Computed values

LAK gives nickel disilicide [#225] (remark: without LO-TO splitting) a highest-frequency Γ mode without LO–TO splitting of 340 cm^-1.
SevenNet-l3i5 (machine-learned potential) predicts that In1 N6 Sc4 Y1 [#5] (remark: without LO-TO splitting) has a highest-frequency Γ mode without LO–TO splitting of 602 cm^-1.